Simulation summary

| Compound | Symmetry | Case | Theory | Remark | Result |
|---|---|---|---|---|---|
| CuGaOS | P2_1/c, monoclinic | point defect N(O), under the most favorable growth conditions for the defect | r²SCAN with HSE06 band edges | - | formation energy at the VBM for charge state 0 2.26 eV; formation energy at the VBM for charge state -1 2.39 eV |
| Sr3WO6 | R-3 | interstitial O, in the growth that favours it most | r²SCAN with HSE06 band edges | - | formation energy at the VBM for charge state +2 -0.22 eV; formation energy at the VBM for charge state +1 0.35 eV; formation energy at the VBM for charge state 0 1.70 eV; formation energy at the VBM for charge state -1 4.49 eV; formation energy at the VBM for charge state -2 7.03 eV |
| wurtzite boron monophosphide | - | point defect B(P), under the most favorable growth conditions for the defect | r²SCAN with HSE06 band edges | further charges may be stable | formation energy at the VBM for charge state -1 3.26 eV; formation energy at the VBM for charge state -2 4.31 eV |
| magnesium metagermanate (MgGeO3) | Pbca, orthorhombic | point defect Cl(O), Wyckoff position 8c at (0.03, 0.69, 0.49), growth conditions giving the defect its lowest formation energy | r²SCAN with HSE06 band edges | - | formation energy at the VBM for charge state +1 -1.62 eV; formation energy at the VBM for charge state -1 6.39 eV |
| orthorhombic strontium tin oxide | Pnma, orthorhombic | point defect Sn(Sr), under the most favorable growth conditions for the defect | r²SCAN with HSE06 band edges | further charges may be stable | formation energy at the VBM for charge state +2 -3.58 eV; formation energy at the VBM for charge state +1 -0.90 eV; formation energy at the VBM for charge state 0 1.26 eV |
| GaAlP2 | R3m, rhombohedral | point defect Cr(Ga), under the most favorable growth conditions for the defect | r²SCAN with HSE06 band edges | - | formation energy at the VBM for charge state +1 1.03 eV; formation energy at the VBM for charge state 0 1.63 eV; formation energy at the VBM for charge state -1 3.04 eV; formation energy at the VBM for charge state -2 5.21 eV |
| CdZnTe2 | Cm, monoclinic | point defect Te(Zn), 2a site at x = 0.49, y = 0, z = 0.49, growth conditions giving the lowest defect formation energy | r²SCAN+rVV10 with HSE06 band edges | - | formation energy at the VBM for charge state +2 0.78 eV; formation energy at the VBM for charge state +1 0.89 eV; formation energy at the VBM for charge state 0 1.31 eV; formation energy at the VBM for charge state -1 2.45 eV; formation energy at the VBM for charge state -2 3.89 eV |
| silver aluminum ditelluride (AgAlTe2) | I-42d, tetragonal | point defect Al(Te), under the most favorable growth conditions for the defect | r²SCAN+rVV10 with HSE06 band edges | - | formation energy at the VBM for charge state -3 9.01 eV |